{"formula": "rhombohedral Li2MnTeO6", "sg": "R3, no. 146", "xc": "DFT (PBE)", "density ρ [g/cc]": 4.99, "cohesion energy [eV per atom]": 4.34}
{"formula": "triclinic Ir5Se6Br3", "sg": "P1, no. 1", "xc": "r2SCAN+rVV10", "density ρ [g/cc]": 9.21, "E_hull (compound itself excluded from the hull) [meV atom⁻¹]": 148, "cohesion energy [eV per atom]": 4.42}
{"formula": "hexagonal YMgAl", "sg": "P-62m, no. 189", "xc": "DFT (PBE)", "density ρ [g/cc]": 3.27, "E_hull (compound itself excluded from the hull) [meV atom⁻¹]": -14, "cohesion energy [eV per atom]": 3.38, "total DOS at the Fermi energy [per eV per atom]": 0.19}
{"formula": "tetragonal BaSrAu4O4", "sg": "I-4m2, no. 119", "xc": "G0W0 with spin-orbit coupling", "calculated energy band gap [eV]": 2.19}
{"formula": "hexagonal CoPd", "sg": "P-6m2, no. 187", "xc": "r2SCAN meta-GGA", "E_form [eV per atom]": 0.10}
{"formula": "orthorhombic cadmium aluminum selenide", "sg": "Pmm2, no. 25", "xc": "r2SCAN meta-GGA", "net magnetic moment μ [Bohr magnetons per atom]": 0.00}
{"formula": "Fe3VO6", "sg": "P1", "xc": "r2SCAN+U", "maximum local magnetic moment [μ_B]": 4.01, "net magnetization [T]": 0.11, "energy change from FM to the most stable non-FM ordering [meV per magnetic atom]": -162}
{"formula": "tetragonal RbPb2Ta3O10", "sg": "P4/mmm, no. 123", "xc": "r2SCAN+rVV10", "volume per atom [Å³/atom]": 14.7}